Relaxed structures from a DFT study of these cases:
- an O vacancy with added H near the interface of monoclinic HfO2(001) on amorphous SiO2
- an O vacancy near the interface of monoclinic HfO2(001) on amorphous SiO2

They can include metastable forms and reference structures, such as a clean host or a free molecule. Learned potentials proposed many of the starting structures, and made any amorphous part.

A periodic cell (HHf50O177Si39, charge +1), relaxed in r2SCAN:
267
Lattice="11.4649 0 0 0.1224 11.5557 0 0 0 26.6217" pbc="T T T"
O 0.528 4.087 0.044
O 10.486 1.844 0.094
O 2.881 8.651 0.083
O 7.936 8.854 0.114
O 3.445 11.328 0.095
O 1.175 6.739 0.204
O 6.13 4.17 0.3
O 2.773 2.302 0.508
O 9.644 5.301 0.54
O 0.587 9.316 0.505
O 7.449 0.271 0.605
O 5.466 7.022 0.743
Hf 5.678 11.414 0.665
Hf 3.555 6.789 0.928
Hf 9.994 9.024 0.967
Hf 0.773 2.243 1.209
Hf 7.743 4.506 1.228
Hf 9.119 0.798 1.386
Hf 4.709 3.198 1.375
Hf 2.402 10.103 1.541
Hf 0.127 5.591 1.572
Hf 6.819 8.007 1.673
O 1.184 0.321 1.774
O 8.299 2.702 1.804
O 3.601 4.913 1.752
O 5.847 9.746 1.893
O 10.63 7.365 2.006
O 5.462 1.458 2.362
O 10.124 10.703 2.397
O 0.905 3.783 2.537
O 7.742 6.177 2.462
O 3.283 8.361 2.562
O 10.807 1.758 2.736
O 8.61 8.68 2.725
O 6.29 4.037 2.822
O 1.66 6.281 2.828
O 3.84 10.97 2.799
O 3.53 2.861 3.226
O 10.319 5.125 3.234
O 8.126 0.565 3.27
O 1.234 9.741 3.267
O 5.877 7.589 3.492
Hf 0.209 0.011 3.641
Hf 7.136 2.304 3.672
Hf 2.612 4.628 3.686
Hf 9.487 6.977 3.702
Hf 4.83 9.359 3.746
Hf 3.969 1.067 4.021
Hf 10.85 3.365 4.142
Hf 1.765 7.941 4.112
Hf 8.665 10.316 4.082
Hf 6.317 5.701 4.165
O 1.931 0.796 4.41
O 8.846 3.039 4.513
O 4.317 5.397 4.479
O 6.653 10.031 4.469
O 11.218 7.561 4.572
O 5.86 1.328 5.035
O 10.541 10.558 5.048
O 1.299 3.642 5.097
O 8.213 5.938 5.121
O 3.632 8.257 5.153
O 11.14 1.477 5.335
O 6.594 3.799 5.39
O 2.053 6.083 5.418
O 8.939 8.396 5.383
O 4.38 10.728 5.377
O 3.589 2.063 5.901
O 1.352 8.989 5.916
O 8.275 11.332 5.909
O 10.489 4.39 5.963
O 5.949 6.624 6.059
Hf 1.586 1.755 6.271
Hf 8.475 4.063 6.343
Hf 10.844 8.618 6.332
Hf 6.291 10.969 6.295
Hf 3.917 6.353 6.36
Hf 9.903 0.429 6.69
Hf 5.314 2.762 6.702
Hf 3.084 9.662 6.724
Hf 0.765 5.066 6.781
Hf 7.693 7.363 6.789
O 2.143 11.46 7.038
O 8.969 2.238 7.149
O 4.366 4.546 7.144
O 6.731 9.158 7.147
O 11.31 6.862 7.245
O 10.886 10.293 7.649
O 6.202 1.06 7.663
O 1.648 3.361 7.711
O 8.563 5.671 7.772
O 3.991 7.961 7.754
O 0.095 1.295 7.949
O 7.02 3.627 7.999
O 2.434 5.924 8.048
O 9.356 8.213 8.045
O 4.769 10.519 8.002
O 8.774 0.045 8.498
O 4.275 2.45 8.532
O 2.002 9.302 8.506
O 11.141 4.705 8.627
O 6.667 7.049 8.717
Hf 7.904 1.863 8.901
Hf 5.551 8.778 8.908
Hf 1.117 11.137 8.867
Hf 3.311 4.223 8.977
Hf 10.216 6.505 9.068
Hf 4.697 0.637 9.278
Hf 9.501 9.87 9.322
Hf 0.159 2.894 9.372
Hf 7.092 5.196 9.433
Hf 2.451 7.556 9.463
O 2.721 0.265 9.659
O 7.434 9.343 9.806
O 9.632 2.408 9.879
O 5.092 4.895 9.868
O 0.508 7.095 9.943
H 7.686 8.495 10.219
O 11.303 10.122 10.199
O 6.576 0.754 10.276
O 2.019 3.176 10.302
O 8.955 5.351 10.4
O 4.411 7.768 10.371
O 0.468 0.985 10.547
O 7.314 3.255 10.529
O 2.834 5.605 10.653
O 9.664 7.908 10.729
O 4.323 1.652 11.059
O 2.125 8.811 11.123
O 8.983 10.952 11.088
O 11.247 3.859 11.264
Hf 2.322 1.194 11.537
O 6.72 6.109 11.539
Hf 9.215 3.613 11.588
Hf 4.715 5.879 11.66
Hf 0.123 8.232 11.737
Hf 7.071 10.476 11.683
Hf 6.133 2.172 11.808
Hf 10.755 11.54 11.842
Hf 3.929 9.419 11.859
Hf 1.553 4.578 12.041
O 3.079 11.103 12.268
Hf 8.424 6.981 12.444
O 7.539 8.732 12.357
O 5.02 3.848 12.507
O 1.468 6.863 12.596
O 10.983 9.825 12.698
O 9.655 1.641 12.818
O 2.543 2.879 12.844
O 7.231 0.657 12.905
O 7.619 3.06 13.047
O 4.039 7.672 12.98
O 0.74 0.635 13.13
O 9.358 4.923 13.103
O 5.46 10.511 13.069
O 10.493 7.049 13.19
O 3.289 5.371 13.292
O 4.776 1.582 13.597
Si 3.992 3.096 13.557
Si 2.733 6.875 13.602
Si 8.268 1.705 13.673
O 0.481 4.751 13.671
Si 10.599 5.557 13.964
Si 5.027 0.043 14.25
O 1.605 9.822 14.259
O 8.078 6.919 14.395
Si 0.853 11.29 14.47
O 10.799 11.04 15.035
O 3.866 3.482 15.072
O 2.328 7.415 15.073
O 3.922 11.013 15.071
O 8.207 1.676 15.29
O 6.142 0.242 15.387
Si 1.613 8.801 15.538
O 8.961 9.133 15.524
O 10.404 5.376 15.559
O 1.539 0.422 15.713
Si 8.244 7.684 15.795
O 11.523 8.647 15.933
Si 10.354 9.79 15.991
Si 6.887 1.384 16.248
Si 2.912 11.126 16.318
O 5.996 2.74 16.419
O 6.781 7.861 16.427
Si 4.604 3.586 16.496
O 4.78 5.168 16.747
O 2.437 9.607 16.693
O 9.075 6.941 16.997
Si 10.281 5.869 17.098
O 3.544 2.988 17.545
O 10.235 10.346 17.484
O 3.45 0.338 17.56
O 0.2 6.567 17.56
O 7.198 0.787 17.712
O 4.582 7.715 17.658
Si 6.09 8.328 17.796
Si 4.228 6.148 17.924
O 6.319 9.916 17.861
O 2.653 5.978 18.135
O 10.025 4.718 18.248
Si 3.096 1.696 18.39
O 1.519 1.693 18.698
Si 7.035 11.083 18.726
Si 1.237 6.374 18.78
Si 10.075 10.591 19.063
O 5.032 5.651 19.234
O 6.672 7.713 19.193
O 10.75 0.38 19.448
O 8.477 10.687 19.368
O 1.375 7.735 19.62
O 3.994 1.728 19.712
Si 10.732 4.398 19.709
O 0.676 5.199 19.737
Si 0.397 1.473 19.854
O 10.77 9.379 19.888
O 5.952 11.372 19.886
O 11.037 2.845 19.984
Si 6.173 6.439 20.056
O 7.423 5.474 20.337
Si 0.75 8.93 20.483
O 1.83 10.149 20.455
Si 4.834 0.782 20.707
O 9.827 4.87 20.968
O 1.192 1.019 21.214
O 5.864 1.706 21.528
O 5.476 6.823 21.478
Si 8.352 5.02 21.579
Si 2.204 11.253 21.598
O 3.811 11.554 21.582
O 5.234 4.191 21.972
O 0.557 8.488 22.036
O 7.765 3.599 22.16
Si 6.263 3.004 22.376
Si 5.037 5.695 22.554
O 8.307 6.186 22.73
O 1.711 10.617 23.031
O 3.541 5.822 23.088
Si 0.746 9.333 23.401
O 6.063 2.492 23.912
O 5.991 5.818 23.858
Si 7.381 6.592 24.013
O 10.772 9.8 23.953
O 10.124 0.696 24.32
O 7.103 8.157 24.27
O 11.238 2.982 24.404
O 1.692 4.702 24.351
Si 3.209 5.179 24.544
O 8.273 10.409 24.495
O 3.529 1.426 24.583
O 1.334 8.398 24.585
O 10.683 5.494 24.756
Si 9.803 10.761 24.794
Si 4.802 2.435 24.895
O 4.117 3.887 24.935
Si 0.32 4.361 25.053
Si 11.087 1.61 25.193
O 8.117 6.017 25.35
Si 7.267 9.412 25.292
O 1.12 1.068 25.67
O 3.45 6.23 25.694
O 5.933 10.198 25.715
Si 9.671 6.21 25.784
Si 2.755 1.094 25.971
O 10.129 7.721 26.008
Si 1.381 8.22 26.183
O 5.208 1.833 26.369
O 9.969 10.77 26.417

A periodic cell (HHf50O177Si39, charge +1), relaxed in r2SCAN:
267
Lattice="11.4649 0 0 0.1224 11.5557 0 0 0 26.6217" pbc="T T T"
O 0.534 4.081 0.043
O 10.497 1.835 0.095
O 2.885 8.643 0.081
O 7.939 8.847 0.11
O 3.453 11.322 0.092
O 1.177 6.734 0.199
O 6.141 4.164 0.295
O 2.78 2.296 0.501
O 9.646 5.295 0.53
O 0.592 9.311 0.501
O 7.455 0.26 0.608
O 5.466 7.013 0.744
Hf 5.684 11.407 0.671
Hf 3.556 6.78 0.932
Hf 10 9.017 0.965
Hf 0.784 2.234 1.21
Hf 7.753 4.495 1.227
Hf 9.127 0.788 1.387
Hf 4.718 3.191 1.373
Hf 2.41 10.094 1.541
Hf 0.134 5.583 1.57
O 3.609 4.902 1.749
Hf 6.824 7.996 1.67
O 1.198 0.315 1.776
O 8.307 2.691 1.801
O 5.851 9.734 1.89
O 10.635 7.356 2.001
O 5.469 1.447 2.359
O 10.131 10.691 2.394
O 0.911 3.773 2.536
O 7.748 6.166 2.457
O 3.291 8.352 2.561
O 10.817 1.746 2.737
O 8.616 8.669 2.72
O 6.294 4.022 2.817
O 1.671 6.271 2.823
O 3.849 10.959 2.798
O 3.529 2.844 3.218
O 10.326 5.114 3.229
O 8.137 0.555 3.272
O 1.239 9.728 3.258
O 5.887 7.579 3.492
Hf 0.338 11.553 3.642
Hf 7.141 2.291 3.67
Hf 2.618 4.616 3.686
Hf 9.496 6.968 3.699
Hf 4.839 9.348 3.748
Hf 3.975 1.056 4.021
Hf 10.859 3.352 4.141
Hf 1.775 7.932 4.113
Hf 8.67 10.304 4.081
Hf 6.319 5.687 4.158
O 1.939 0.765 4.425
O 8.854 3.028 4.505
O 4.321 5.382 4.475
O 6.658 10.029 4.46
O 11.23 7.551 4.566
O 5.864 1.314 5.03
O 10.548 10.548 5.042
O 1.306 3.629 5.098
O 8.219 5.924 5.112
O 3.645 8.242 5.154
O 11.153 1.466 5.341
O 6.598 3.78 5.382
O 2.061 6.072 5.419
O 8.951 8.383 5.375
O 4.387 10.713 5.384
O 3.591 2.06 5.889
O 1.365 8.99 5.908
O 8.282 11.31 5.915
O 10.494 4.382 5.957
O 5.955 6.59 6.05
Hf 1.596 1.729 6.279
Hf 8.479 4.051 6.332
Hf 10.856 8.611 6.33
Hf 6.297 10.947 6.301
Hf 3.929 6.344 6.364
Hf 9.91 0.412 6.693
Hf 5.317 2.742 6.696
Hf 3.108 9.638 6.74
Hf 0.769 5.052 6.774
Hf 7.698 7.343 6.775
O 8.98 2.235 7.141
O 6.717 9.118 7.106
O 2.179 11.456 7.084
O 4.369 4.528 7.151
O 11.318 6.85 7.241
O 10.878 10.272 7.643
O 6.204 1.046 7.657
O 1.647 3.345 7.715
O 8.571 5.646 7.766
O 3.991 7.943 7.759
O 0.103 1.271 7.96
O 7.014 3.616 7.992
O 2.435 5.902 8.047
O 9.347 8.182 8.035
O 4.786 10.493 8.02
O 8.804 0.064 8.499
O 4.245 2.407 8.517
O 1.974 9.268 8.488
O 11.147 4.692 8.628
O 6.665 7.021 8.692
Hf 7.915 1.86 8.887
Hf 1.097 11.097 8.878
Hf 3.312 4.193 8.971
Hf 5.655 8.782 8.96
Hf 10.221 6.496 9.059
Hf 4.697 0.61 9.281
Hf 9.39 9.828 9.321
Hf 0.162 2.876 9.371
Hf 7.1 5.191 9.415
Hf 2.466 7.534 9.417
O 7.363 9.548 9.725
O 2.739 0.141 9.753
O 9.638 2.401 9.888
O 5.093 4.873 9.87
O 0.511 7.094 9.93
O 11.252 10.104 10.19
O 6.569 0.801 10.256
O 2.024 3.142 10.312
O 8.954 5.353 10.394
O 4.394 7.751 10.369
O 0.495 0.964 10.55
O 7.327 3.272 10.527
O 2.823 5.587 10.64
O 9.656 7.911 10.745
O 4.318 1.683 11.051
O 2.098 8.883 11.079
O 8.982 10.96 11.092
O 11.25 3.849 11.267
O 6.708 6.131 11.53
Hf 7.099 10.456 11.548
Hf 2.35 1.169 11.555
Hf 9.214 3.623 11.585
Hf 4.711 5.893 11.628
Hf 0.093 8.243 11.708
Hf 6.135 2.195 11.783
Hf 3.841 9.414 11.814
Hf 10.762 11.529 11.818
Hf 1.55 4.577 12.028
Hf 8.4 7.035 12.389
O 7.482 8.786 12.443
O 3.315 11.181 12.419
O 5.026 3.856 12.512
O 1.474 6.904 12.564
O 10.999 9.834 12.703
O 9.645 1.592 12.817
O 7.176 0.633 12.878
O 2.542 2.885 12.852
O 7.627 3.037 13.039
O 4.024 7.728 12.992
O 0.786 0.598 13.107
O 9.345 4.945 13.085
O 10.476 7.077 13.174
O 3.292 5.399 13.276
O 5.537 10.35 13.351
O 4.766 1.579 13.608
Si 8.245 1.661 13.646
Si 3.991 3.119 13.552
Si 2.722 6.898 13.588
O 0.476 4.797 13.651
H 6.06 9.685 13.843
Si 10.581 5.588 13.943
O 1.617 9.825 14.269
Si 4.954 0.111 14.353
O 8.064 6.931 14.364
Si 0.84 11.28 14.465
O 10.779 11.038 15.012
O 3.891 3.494 15.071
O 2.311 7.413 15.071
O 3.879 11.048 15.168
O 8.198 1.645 15.269
O 6.098 0.282 15.451
O 10.396 5.399 15.541
Si 1.585 8.791 15.537
O 8.929 9.145 15.511
O 1.478 0.419 15.739
Si 8.225 7.683 15.768
O 11.486 8.639 15.895
Si 10.329 9.792 15.97
Si 6.903 1.42 16.269
O 6.033 2.789 16.43
O 6.756 7.893 16.391
Si 2.829 11.129 16.388
Si 4.623 3.61 16.498
O 4.776 5.194 16.747
O 2.371 9.596 16.723
O 9.04 6.939 16.98
Si 10.259 5.88 17.081
O 3.569 2.979 17.531
O 10.223 10.341 17.467
O 3.36 0.326 17.638
O 0.165 6.594 17.561
O 4.574 7.743 17.646
O 7.214 0.816 17.728
Si 6.087 8.344 17.782
Si 4.208 6.177 17.914
O 6.335 9.932 17.856
O 2.63 6.004 18.099
O 10.01 4.72 18.225
Si 3.08 1.732 18.417
O 1.505 1.796 18.722
Si 7.042 11.101 18.73
Si 1.217 6.382 18.766
Si 10.08 10.599 19.047
O 4.995 5.679 19.234
O 6.665 7.714 19.172
O 10.767 0.388 19.408
O 8.484 10.702 19.368
O 1.365 7.73 19.624
O 3.995 1.765 19.727
Si 10.712 4.405 19.692
O 0.67 5.185 19.705
Si 0.379 1.5 19.857
O 10.773 9.39 19.877
O 5.944 11.389 19.875
O 10.985 2.851 20
Si 6.156 6.448 20.048
O 7.399 5.474 20.32
O 1.829 10.151 20.448
Si 0.747 8.934 20.481
Si 4.832 0.799 20.709
O 9.814 4.909 20.942
O 1.177 1.021 21.206
O 5.869 1.71 21.531
O 5.471 6.833 21.475
O 3.68 0.011 21.57
Si 8.34 5.036 21.561
Si 2.196 11.258 21.591
O 5.237 4.198 21.967
O 0.553 8.493 22.032
O 7.768 3.61 22.147
Si 6.268 3.013 22.376
Si 5.036 5.701 22.552
O 8.296 6.203 22.708
O 1.708 10.621 23.024
O 3.541 5.823 23.087
Si 0.746 9.334 23.4
O 6.074 2.499 23.91
O 5.993 5.824 23.853
Si 7.383 6.6 24.004
O 10.772 9.797 23.952
O 10.13 0.692 24.32
O 1.698 4.694 24.348
O 7.103 8.162 24.264
O 11.245 2.976 24.404
Si 3.213 5.175 24.544
O 8.275 10.41 24.494
O 3.541 1.421 24.579
O 1.341 8.399 24.581
O 10.693 5.489 24.751
Si 9.805 10.759 24.795
Si 4.811 2.433 24.894
O 4.125 3.885 24.929
Si 0.327 4.355 25.053
Si 11.096 1.603 25.194
O 8.128 6.018 25.33
Si 7.269 9.413 25.293
O 1.13 1.058 25.663
O 3.453 6.224 25.694
O 5.936 10.197 25.714
Si 9.678 6.207 25.776
Si 2.764 1.087 25.967
O 10.135 7.717 26.002
Si 1.385 8.215 26.18
O 5.218 1.829 26.367
O 9.974 10.765 26.416

A periodic cell (HHf50O177Si39, net moment 1 μB), relaxed in r2SCAN:
267
Lattice="11.4649 0 0 0.1224 11.5557 0 0 0 26.6217" pbc="T T T"
O 10.496 1.839 0.104
O 0.533 4.087 0.055
O 2.882 8.649 0.09
O 7.938 8.844 0.116
O 3.454 11.327 0.093
O 1.174 6.737 0.205
O 6.15 4.171 0.305
O 2.778 2.304 0.509
O 9.644 5.303 0.535
O 0.589 9.316 0.513
O 7.455 0.26 0.617
Hf 5.681 11.412 0.692
O 5.46 7.022 0.754
Hf 3.55 6.787 0.953
Hf 9.996 9.023 0.981
Hf 0.781 2.241 1.226
Hf 7.757 4.5 1.246
Hf 9.123 0.795 1.403
Hf 4.727 3.199 1.391
Hf 0.133 5.591 1.589
Hf 2.41 10.104 1.552
Hf 6.823 7.996 1.685
O 1.195 0.322 1.776
O 8.31 2.696 1.808
O 3.613 4.907 1.754
O 5.857 9.738 1.894
O 10.631 7.362 2.006
O 5.473 1.451 2.363
O 10.13 10.697 2.397
O 0.913 3.78 2.547
O 7.748 6.173 2.469
O 3.292 8.361 2.567
O 10.815 1.754 2.743
O 8.615 8.676 2.728
O 6.296 4.028 2.828
O 1.679 6.28 2.823
O 3.857 10.972 2.787
O 3.544 2.86 3.233
O 10.328 5.125 3.239
O 8.14 0.565 3.282
O 1.245 9.743 3.267
O 5.887 7.587 3.501
Hf 0.216 0.01 3.655
Hf 7.146 2.302 3.692
Hf 2.623 4.628 3.703
Hf 9.492 6.979 3.722
Hf 4.839 9.359 3.758
Hf 3.978 1.062 4.035
Hf 1.775 7.942 4.13
Hf 8.669 10.31 4.099
Hf 10.861 3.363 4.161
Hf 6.32 5.697 4.184
O 1.939 0.792 4.414
O 8.857 3.044 4.511
O 4.323 5.395 4.484
O 6.657 10.036 4.463
O 11.229 7.563 4.567
O 5.865 1.33 5.034
O 10.549 10.563 5.043
O 1.315 3.646 5.105
O 8.222 5.938 5.125
O 3.648 8.255 5.161
O 11.153 1.48 5.34
O 6.603 3.792 5.392
O 2.064 6.089 5.419
O 8.952 8.397 5.383
O 4.38 10.731 5.365
O 3.596 2.057 5.909
O 1.363 8.993 5.909
O 8.28 11.317 5.922
O 10.503 4.387 5.969
O 5.955 6.599 6.064
Hf 1.595 1.744 6.29
Hf 10.853 8.623 6.346
Hf 6.289 10.951 6.314
Hf 8.482 4.068 6.356
Hf 3.926 6.365 6.39
Hf 9.901 0.43 6.704
Hf 5.323 2.755 6.717
Hf 3.108 9.655 6.75
Hf 0.782 5.072 6.791
Hf 7.687 7.365 6.817
O 8.969 2.245 7.141
O 4.369 4.535 7.149
O 6.726 9.14 7.119
O 2.152 11.461 7.053
O 11.319 6.86 7.236
O 10.868 10.289 7.641
O 6.213 1.057 7.656
O 1.653 3.355 7.72
O 8.583 5.654 7.782
O 3.994 7.97 7.767
O 0.094 1.295 7.951
O 7.017 3.628 7.998
O 2.451 5.918 8.044
O 9.357 8.197 8.043
O 4.791 10.527 7.965
O 8.817 0.085 8.514
O 1.956 9.301 8.477
O 4.272 2.425 8.553
O 11.156 4.707 8.63
O 6.674 7.03 8.708
Hf 7.894 1.866 8.903
Hf 1.074 11.104 8.866
Hf 3.321 4.215 8.976
Hf 5.639 8.822 9.023
Hf 10.236 6.519 9.075
Hf 4.683 0.589 9.272
Hf 0.141 2.893 9.363
Hf 7.107 5.207 9.438
Hf 2.524 7.595 9.45
Hf 9.374 9.843 9.351
O 2.683 0.249 9.689
O 7.381 9.565 9.726
O 9.631 2.436 9.868
O 5.11 4.852 9.857
O 0.541 7.093 9.916
O 11.269 10.102 10.207
O 6.549 0.797 10.253
O 2.022 3.118 10.312
O 8.976 5.36 10.418
O 4.468 7.609 10.381
O 7.327 3.257 10.539
O 0.434 0.983 10.556
O 2.833 5.549 10.646
O 9.694 7.901 10.732
O 4.287 1.548 11.106
O 2.155 8.805 11.111
O 8.982 10.958 11.119
O 11.26 3.85 11.272
Hf 2.276 1.269 11.482
O 6.738 6.09 11.537
Hf 9.211 3.612 11.592
Hf 4.736 5.87 11.634
Hf 7.06 10.386 11.622
Hf 0.138 8.232 11.686
Hf 4.038 9.363 11.724
Hf 6.128 2.153 11.793
Hf 10.742 11.501 11.838
Hf 1.55 4.593 12.043
O 2.964 11.046 12.323
Hf 8.443 7 12.384
O 5.012 3.828 12.484
O 7.629 8.757 12.461
O 1.487 6.861 12.564
O 11.045 9.815 12.72
O 9.641 1.613 12.82
O 2.538 2.883 12.847
O 7.191 0.636 12.892
O 4.087 7.648 12.924
O 7.608 3.041 13.042
O 5.391 10.528 13.01
H 2.408 10.665 13.037
O 9.371 4.902 13.114
O 0.72 0.7 13.173
O 10.51 7.044 13.163
O 3.295 5.372 13.304
Si 3.993 3.104 13.547
O 4.792 1.603 13.606
Si 8.241 1.671 13.647
Si 2.764 6.893 13.55
O 0.497 4.771 13.685
Si 10.602 5.567 13.952
Si 5.025 0.054 14.21
O 1.583 9.983 14.285
O 8.112 6.887 14.377
Si 0.765 11.427 14.549
O 2.358 7.522 14.995
O 3.855 11.131 15.021
O 3.852 3.479 15.069
O 10.728 11.096 15.078
O 8.177 1.642 15.272
O 6.116 0.188 15.385
Si 1.627 8.874 15.5
O 8.952 9.126 15.534
O 10.422 5.393 15.557
O 1.476 0.501 15.803
Si 8.239 7.662 15.763
O 11.539 8.693 15.886
Si 10.333 9.794 15.994
Si 6.864 1.346 16.226
Si 2.895 11.195 16.309
O 5.969 2.701 16.416
O 6.774 7.849 16.4
Si 4.596 3.578 16.485
O 4.788 5.159 16.743
O 2.449 9.661 16.668
O 9.057 6.937 16.993
Si 10.274 5.881 17.087
O 10.245 10.312 17.504
O 3.47 0.368 17.554
O 3.532 3.013 17.553
O 0.176 6.608 17.57
O 4.581 7.706 17.646
O 7.191 0.763 17.696
Si 6.095 8.305 17.776
Si 4.218 6.14 17.909
O 6.326 9.891 17.87
O 2.637 5.989 18.104
O 10.033 4.72 18.235
Si 3.105 1.716 18.396
O 1.529 1.692 18.712
Si 7.034 11.07 18.721
Si 1.23 6.391 18.77
Si 10.077 10.587 19.075
O 5 5.642 19.233
O 6.671 7.679 19.172
O 10.751 0.383 19.446
O 8.478 10.687 19.373
O 1.385 7.744 19.622
O 4.008 1.745 19.715
Si 10.733 4.404 19.697
O 0.675 5.211 19.727
Si 0.398 1.476 19.858
O 10.774 9.386 19.917
O 5.95 11.371 19.88
O 11.043 2.852 19.979
Si 6.158 6.417 20.045
O 7.403 5.445 20.325
Si 0.76 8.934 20.495
O 1.837 10.156 20.458
Si 4.843 0.789 20.706
O 9.819 4.874 20.951
O 1.188 1.022 21.221
O 5.879 1.706 21.525
O 5.47 6.812 21.469
O 3.691 0.011 21.578
Si 8.346 5.021 21.569
Si 2.207 11.259 21.604
O 5.235 4.186 21.98
O 0.579 8.486 22.045
O 7.769 3.602 22.166
Si 6.268 3.003 22.385
Si 5.038 5.692 22.559
O 8.302 6.203 22.7
O 1.721 10.62 23.034
O 3.546 5.824 23.099
Si 0.754 9.336 23.412
O 6.071 2.483 23.915
O 6.005 5.824 23.851
O 10.775 9.807 23.942
Si 7.391 6.606 24.001
O 10.13 0.697 24.327
O 7.103 8.167 24.264
O 11.242 2.982 24.416
O 1.705 4.687 24.361
O 8.279 10.407 24.497
O 3.537 1.433 24.589
Si 3.217 5.18 24.56
O 1.34 8.404 24.595
O 10.703 5.498 24.759
Si 9.808 10.761 24.801
Si 4.812 2.436 24.908
O 4.14 3.894 24.932
Si 0.33 4.359 25.067
Si 11.095 1.607 25.205
O 8.14 6.024 25.321
Si 7.27 9.416 25.303
O 1.129 1.06 25.663
O 3.452 6.231 25.706
O 5.939 10.204 25.721
Si 9.685 6.217 25.784
Si 2.761 1.095 25.978
O 10.139 7.728 26.004
Si 1.382 8.22 26.196
O 5.219 1.836 26.377
O 9.977 10.764 26.418
